compound; space group; system; method; remark; result
isolated Ir atom on substrate-free 1T-HfSe2 single layer with a cross-layer Se vacancy pair on nearest-neighbour top and bottom sites; -; -; RPBE on r²SCAN+rVV10 geometries; "not checked against measurements; the empty opening is metastable; leaving the opening costs more"; barrier to cross the sheet from its landing position 1.60 eV
hydroxylated monoclinic HfO2(-111), with 2.3 terminal OH and 2.3 bridging OH per nm²; -; "band of the bend of OH bonded to two Hf (the lower in wavenumber of 2 such; one mode per cell) at the reacting site before the step OH* + CF3COOH → O2CCF3* + H2O, 1.3 nm² cell"; PBEsol; such values missed their lab check in r2SCAN+rVV10; band position (harmonic approximation) 1022 cm-1
aqueous half-reaction [CrO3Cl2]²⁻ + H2O + 3 H⁺ + 3 e⁻ ⇌ [CrCl2(OH)3(H2O)]²⁻; -; -; ωB97M-V/SMD//B3LYP-D4 with no outer waters; "this method missed its lab check; the method's mean absolute error on like measurements is 0.49 V"; standard electrode potential relative to the standard hydrogen electrode (SHE) 1.41 V
gas-phase negative ion formation via e⁻ + V(O)H → VH + O⁻; -; -; CCSD(T)//ωB97X-D3(BJ); "not checked against measurements; some of this molecule's thresholds have a large triples correction"; thermochemical threshold E_th(0 K) 5.26 eV
amorphous In-Zn-O with In:Zn = 1:3; -; "O atom (bonded to 3 In and 1 Zn; to 3 In and 2 Zn without the defect; 2.68 Å from the defect) at an O vacancy holding two H (charge 0; as two H on metals; the missing O was bonded to 3 In and 1 Zn; nearest metals In at 2.1 Å, Zn at 2.1 Å, In at 2.2 Å, In at 2.6 Å and Zn at 2.9 Å)"; r2SCAN; "not checked against measurements; a learned potential made the glass; with the core hole its sign may differ"; "O 1s XPS binding energy shift (initial-state approximation) referenced to the mean of all O sites in the defect-free film -0.34 eV; defect-induced initial-state shift in the O 1s binding energy of the same atom -0.29 eV"
amorphous InGaZnO4; -; "O atom (bonded to 1 In, 2 Ga and 1 Zn; 3.50 Å from the defect) at interstitial H (charge +1; as a hydroxyl; nearest metals Zn at 2.2 Å, Zn at 2.4 Å, Zn at 2.7 Å, In at 2.7 Å and In at 2.9 Å)"; LAK on r²SCAN geometries; "such values missed their lab check; a learned potential made the glass; the sign means little, as η is near 1"; C_Q(¹⁷O) -3.50 MHz
reaction PH2(NH2)(g) → PH2(g) + NH2(g); -; -; r²SCAN-D4//ωB97X-D3(BJ); not checked against measurements; bond dissociation energy D_0 2.95 eV
TiAl3; I4/mmm; Al migration by the vacancy mechanism, self-diffusion, rich limits set by the pure elements or spontaneous vacancies, ignoring other compounds; PBEsol on r²SCAN geometries; "the same calculation in r2SCAN missed its lab check; an upper bound; diffusion in real samples may be far faster"; "Q with thermal equilibrium vacancies (Ti-rich limit) 2.75 eV; Q with thermal equilibrium vacancies (Al-rich limit) 3.29 eV"
4H-SiC; P63mc; F on C's site next to a vacancy of Si, 4H polytype, charge -2, spin 1/2, on the hexagonal site of Si and the quasi-cubic site of C, about C1 symmetry, nucleus: Si with 4 C at 1.83 to 1.92 Å, 1.83 Å from the atom with the most spin; PBEsol on HSE06 geometries; -; site spin magnetisation (Voronoi-cell integration) 0.014 electrons
gas-phase reaction Si(CH3)3(OCH3) + SiH(OSiH3)3 → Si(CH3)3(Si(OSiH3)3) + CH3OH; -; "second reactant: a molecular model of a hydride; surface modeled: silica"; transition-state theory with Eckart tunneling on PBE0-D3(BJ)//ωB97X-D3(BJ); not checked against measurements; "log10 k_HPL at 100 °C (k in cm³/molecule/s) -51.3; log10 k_HPL at 200 °C (k in cm³/molecule/s) -43.8; log10 k_HPL at 300 °C (k in cm³/molecule/s) -38.8; log10 k_HPL at 400 °C (k in cm³/molecule/s) -35.3"
amorphous In2O3; -; nearest metal to an H on metal at interstitial H (charge -1); r²SCAN ΔSCF; "not checked against measurements; a learned potential made the glass; without the cell's charged background, about 0.2 eV higher per unit of positive charge; some sites include a lasting rearrangement of the glass; most sites probably have a lower form"; "mean In 3d core-level binding-energy shift over 16 In sites (relative to the In mean in the defect-free film) -0.18 eV; ΔE_B(In 3d) relative to the In average in the defect-free film (minimum of 16 In sites) -0.51 eV; In 3d BE shift vs. the defect-free film's In mean (highest of 16 sites occupied by In) 0.23 eV; site-averaged indium 3d core-electron binding energy shift (ΔCEBE) for the 4 sites bonded to 4 oxygen and 1 hydrogen atoms, relative to the indium mean in the defect-free film 0.00 eV; site-averaged indium 3d core-electron binding energy shift (ΔCEBE) for the 11 sites bonded to 5 oxygen and 1 hydrogen atoms, relative to the indium mean in the defect-free film -0.27 eV"
Ta(NMe2)5 adsorbed on TiN(111), with a full layer of O in the places of the next N, and H on one O in three; -; molecular adsorption, coverage 0.62 nm⁻²; r²SCAN+rVV10; "an idealized termination; at best metastable, as a reacted form is lower in r2SCAN+rVV10"; "sum of the net atomic Bader charges over the adsorbate 0.08 e; change in work function on adsorption (ΔΦ) -0.44 eV"
a-Zr2Al2O7; -; one H2O molecule, lowest-energy site in one cell, centered 2.06 Å from the nearest atom of the pristine glass, shortest contact H–O 1.32 Å; r²SCAN on r²SCAN+rVV10 geometries; "not checked against measurements; a learned potential made the glass; bonds of the glass change; for the intact gas, which may also react with the glass"; E_sol (vs. free gas, < 0 if bound) -0.47 eV
Y-doped rocksalt AlN with 4.17% of the cation sites substituted; -; cell and ions relaxed to zero stress, single Al46Y2N48 SQS cell; r²SCAN+rVV10; -; average volume per cation 17.03 Å^3
dissociative electron ionisation of an isolated InFI2 molecule giving neutral InI2, F⁺ and 2 outgoing electrons; -; -; CCSD(T)//ωB97X-D3(BJ); not checked against measurements; thermochemical threshold E_th(0 K) 21.83 eV
SiHI2 adsorbed on Ni/Si-terminated NiSi(010) (axes b < a < c); -; -; RPBE//rev-vdW-DF2; "the same calculation in rev-vdW-DF2 missed its lab check; a bond is so stretched that an adsorbate may be little more than its pieces; some starts fell apart, so it may be short-lived"; formation energy referenced to gas-phase HI, SiH4 and H2 -1.55 eV
amorphous In-Ga-O with In:Ga = 1:1; -; "Ga atom (bonded to 4 O; 3.26 Å from the defect) at interstitial H (charge +1; as a hydroxyl; nearest metals In at 2.6 Å, In at 2.7 Å, In at 2.7 Å, In at 3.0 Å and Ga at 3.0 Å)"; HSE06 on r²SCAN geometries; "such values missed their lab check; a learned potential made the glass; includes a lasting rearrangement of the glass"; quadrupole interaction constant C_Q of the ⁷¹Ga nucleus 12.5 MHz
Al(CH3)3 adsorbed on the bare Mo(110) surface; -; coverage 0.89 per nm², reacted: split into AlC2H6 (on Mo) and CH3 (on Mo), 1 Al-C bond opened; rev-vdW-DF2; "the same calculation in r2SCAN+rVV10 missed its lab check; counts from the monomer, though the vapour can be largely dimers; other products may be lower"; reactive adsorption energy E_ads vs. gas-phase adsorbate (more negative = stronger binding) -2.35 eV
TiPt8; I4/mmm, tetragonal; monocrystalline with (001) top facet, current flow along [100], zero surface specularity; r²SCAN + a Boltzmann size-effect model; "not checked against measurements; its bulk resistivity comes from a calculation that missed its lab check"; "square-wire resistivity at 295 K and 5 nm linewidth 27.7 μΩ-cm; square-wire resistivity at 295 K and 10 nm linewidth 20.4 μΩ-cm; square-wire resistivity at 295 K and 20 nm linewidth 16.6 μΩ-cm"
baddeleyite (ZrO2); -; aluminum incorporated on the zirconium sublattice, total magnetic moment 1 μB for q = 0 and 0 μB for q = -1; HISS; the same atoms are lower as another defect; "configuration-coordinate difference ΔQ between the q = 0 and q = -1 equilibrium geometries 2.95 amu^½ Å; largest atom displacement on changing charge state, 0/-1 0.29 Å"
amorphous SiO2 with 4.1 OH per nm²; -; "reaction [C2H3O2]* + Hf(MeCp)2Me2 → Me* + [C2H3O2]Hf(MeCp)2Me (Hf(MeCp)2Me2 = dimethylbis(methylcyclopentadienyl)hafnium) at a full inhibitor layer of acetic acid (bound by AcOH + OH* → C2H3O2* + H2O; 3.4 per nm²), 1.45 nm² cell, gas at 10 Pa"; transition-state theory on optB88-vdW//r²SCAN+rVV10; "not checked against measurements; an unconfirmed saddle; one patch of a glass that a learned potential made; the separated products may be too high; the slab has a lower form; with estimated vibrations"; "log10 of the net rate per site in s⁻¹ at 150 °C, for this reaction in the absence of competing ones -6.2; log10 of the net rate per site in s⁻¹ at 250 °C, for this reaction in the absence of competing ones -5.5; log10 of the net rate per site in s⁻¹ at 350 °C, for this reaction in the absence of competing ones -4.9"
clean ruthenium (0001) surface; -; "reaction [C2H5O]* + Hf(NMe2)4 → NMe2* + [C2H5O]Hf(NMe2)3 (Hf(NMe2)4 = tetrakis(dimethylamido)hafnium) at a full inhibitor layer of ethanol (bound by EtOH → C2H5O* + ½ H2; 5.7 per nm²), 1.57 nm² surface unit cell"; optB88-vdW//r²SCAN+rVV10; "not checked against measurements; from a constrained structure, not a true saddle; the top may be a constrained point on the way into the layer"; saddle-point energy relative to the isolated reactants 1.02 eV
Ir adatom on O-precovered Ir(111) (9.7 O/nm²); -; 1.03 nm² surface supercell; rev-vdW-DF2; "the layer rearranges into a higher form than its reference, and a lower one may exist; the search may have missed a lower arrangement of the layer"; "Bader net charge Q_ads 0.88 e; ΔΦ_ads -0.31 eV; highest harmonic vibrational frequency of the adsorbate 249 cm-1"
amorphous In-Zn-O with In:Zn = 1:5; -; "O atom (bonded to 1 In and 3 Zn; 3.26 Å from the defect) at an O vacancy (charge +2; the missing O was bonded to 2 In and 2 Zn; nearest metals In at 1.8 Å, Zn at 2.2 Å, Zn at 2.5 Å, In at 2.9 Å and Zn at 3.2 Å)"; r2SCAN; "not checked against measurements; a learned potential made the glass; without the cell's charged background, about 0.2 eV higher per unit of positive charge; with the core hole its sign may differ"; "O 1s XPS binding energy shift (initial-state approximation) referenced to the mean of all O sites in the defect-free film -0.08 eV; defect-induced initial-state shift in the O 1s binding energy of the same atom -0.09 eV"